Simulation summary

Compound  Symmetry  System  Functional  Remark  Result  expt.
orthorhombic AlMn₃V₂  Cmmm, #65  -  PET-OMat-S (machine-learned potential)  -  formation enthalpy -0.3 eV per atom  -
hexagonal YHBr₂  P6₃/mmc, #194  (0001) plane strained biaxially by +1.2%  PET-MAD-S 1.6+D3(BJ) (machine-learned potential)  -  energy relative to the unstrained structure 2.515 meV/atom; avg. in-plane stress (+ = tension) 1.493 GPa  -
tetragonal PtNiTi₂  P4mm, #99  -  GGA-PBEsol  -  elastic tensor component C13 135.5 GPa; elastic tensor component C33 264.6 GPa; elastic tensor component C44 79.08 GPa; νH 0.350  -
2H-TaS₂  -  (0001) plane strained biaxially by +3%  r²SCAN+D3(BJ)  -  perpendicular strain ε⊥ along the (0001) normal -0.883 %  -
VSiC2  Pmn21  -  MACE-MPA-0 (machine-learned potential)  without LO-TO splitting  highest optical phonon frequency at Γ 620 cm⁻¹  -
monoclinic Au₂Pt  C2/m, #12  -2.4% strain applied along the [100] axis  r2SCAN meta-GGA  -  density of electronic states g(E) within roughly 0.2 eV on either side of the Fermi level 0.492 states/eV per atom; applied uniaxial stress (σ > 0 for tension) -0.198 GPa  -
rhombohedral CoLaH₆  R3̄m, #166  -  PET-OMat-S (machine-learned potential)  -  incompressibility 68 GPa  -
FrMgI3  P63/mmc  -  PET-MAD-S 1.6+D3(BJ) (machine-learned potential)  -  incompressibility 14 GPa  -
orthorhombic La₂MgSc  Pmm2, #25  -  r²SCAN+SOC  -  volume 30 Å³/atom  -
GaAl2BN4  R3m  -  optB86b-vdW  -  me* 0.41 mₑ  -
monoclinic SnPb₃S₄  C2/m, #12  -  BEEF-vdW  -  formation enthalpy -0.6 eV per atom  -
orthorhombic Zn₆SeSTe₄  I222, #23  (010) plane strained biaxially by -0.8%  HSE06 hybrid DFT  -  lowest optical phonon frequency at Γ (imaginary shown as negative) 50.22 cm⁻¹  -
triclinic KB₃S₅  P1, #1  +1.2% strain applied along the [010] axis  r2SCAN meta-GGA  without LO-TO splitting  highest optical phonon frequency at Γ 964 cm⁻¹  -
rhombohedral VSTe  R3̄m, #166  -  HSE06+D3(BJ)  -  density of electronic states g(E) within roughly 0.2 eV on either side of the Fermi level 0.268 states/eV per atom; degree of spin polarisation around EF 32.30 %; isotropic shear modulus μ (Hill approximation) 17.01 GPa; E_VRH 44.70 GPa; elastic tensor component C11 78.83 GPa; elastic tensor component C12 59.04 GPa  -
Ti2Rh  I4/mmm  -3.6% biaxial strain in the (001) plane  r2SCAN meta-GGA  -  cell parameter a 2.940 Å; cell parameter along the c axis 10.22 Å; crystallographic density Dx 7.470 g cm⁻³; mean nearest-neighbour (NN) spacing 2.652 Å; minimum distance from Rh to its nearest neighbors 2.652 Å; longest Rh–neighbour distance in the first coordination sphere 2.652 Å  unstrained Ti2Rh (MoSi2 type, I4/mmm): a = 3.078, c = 9.882 Å; unstrained Ti2Rh (phase not stated): density = 6.76 g/cm³
trigonal SnVS₂Se₂  P3̄m1, #164  -  HSE06 hybrid DFT  -  maximum local spin moment 1.336 Bohr magnetons  -